Calculated properties

Calculations on Pt3TeSe5 [P3m1] (+3% biaxial strain in the (0001) plane) with PBE+D3(BJ) yield an average volume per atom of 21 Å³/atom.
With r2SCAN meta-GGA, we obtain for the lithium scandium aluminum oxide Li2ScAlO4 [P-3m1] an average volume per atom of 11 Å³/atom.
Calculations on the magnesium zinc oxide MgZn2O3 [R3] (at 5 GPa) with DFT (PBEsol) yield an average volume per atom of 11 Å³/atom.
With DFT (PBE), we obtain for WRu intermetallic [R-3m] an average volume per atom of 15 Å³/atom.
With DFT (PBEsol), we obtain for the magnesium cadmium sulfide MgCd5S6 [P31m] (+3% uniaxial strain along [0001]) an average volume per atom of 25 Å³/atom.
Calculations on NaLi7O4 [Cm] (-0.5% biaxial strain in the (010) plane) with SevenNet-l3i5+D3(BJ) (machine-learned potential) yield an average volume per atom of 9 Å³/atom.
Calculations on the indium bismuth fluoride InBiF4 [Cmmm] with RPBE yield an average volume per atom of 23 Å³/atom.
With DFT (PBEsol), we obtain for Zr2NbCN2 [I4mm] an average volume per atom of 12 Å³/atom.
Calculations on ordered Ge0.75Si0.25O2 [R-3] (-3% biaxial strain in the (10-10) plane) with r2SCAN meta-GGA yield an average volume per atom of 8 Å³/atom.
With DFT (PBEsol), we obtain for TaNbO5 [Pm] (+1% uniaxial strain along [001]) an average volume per atom of 14 Å³/atom.
Calculations on GeAs2S2Te2 [Imm2] with PET-MAD-S 1.6 (machine-learned potential) yield an average volume per atom of 25 Å³/atom.
Calculations on the silver magnesium gallium selenide AgMg2GaSe4 [Pmn21] (+2.4% biaxial strain in the (010) plane) with CHGNet 0.3.0 (machine-learned potential) yield an average volume per atom of 27 Å³/atom.
With DFT-LDA, we obtain for the titanium niobium oxide TiNbO4 [I-4m2] (+1.6% uniaxial strain along [110]) (remark: doubtful) an average volume per atom of 12 Å³/atom.
With optB88-vdW, we obtain for AgSbSn2O6 [R3] (remark: doubtful: it relaxed to a cell whose proportions differ from the given one's by over 8%) an average volume per atom of 14 Å³/atom.
With DFT (PBEsol), we obtain for Nb5CN4 [R-3m] (at 3 GPa) an average volume per atom of 11 Å³/atom.
With MACE-MPA-0 (machine-learned potential), we obtain for the iron cobalt boride FeCoB [Pbcm] (-0.75% uniaxial strain along [001]) an average volume per atom of 9 Å³/atom.
Calculations on Mn3Ni3Sn2 intermetallic [Pm] (-2.4% uniaxial strain along [100]) with MACE-MPA-0 (machine-learned potential) yield an average volume per atom of 14 Å³/atom.
Calculations on Pd2CuAl [P-6m2] (at 4 GPa) with PET-MAD-S 1.6 (machine-learned potential) yield an average volume per atom of 14 Å³/atom.
With DFT (PBE), we obtain for TiVO4 [I-4m2] an average volume per atom of 11 Å³/atom.
With DFT-LDA, we obtain for ZnSnS2 [P4mm] (at 1 GPa) an average volume per atom of 20 Å³/atom.
With DFT (PBE), we obtain for SbTaC2 [P63mc] (remark: doubtful) an average volume per atom of 20 Å³/atom.
With MEAM (force field), we obtain for Mn2Fe3Ni3 intermetallic [Pmm2] an average volume per atom of 12 Å³/atom.
Calculations on the potassium lead copper chloride K2PbCuCl6 [Fm-3m] (at 1.5 GPa) with DFT (PBEsol) yield an average volume per atom of 26 Å³/atom.
With DFT (PBE), we obtain for ordered SnSe0.75S0.25 [Pm-3m] an average volume per atom of 27 Å³/atom.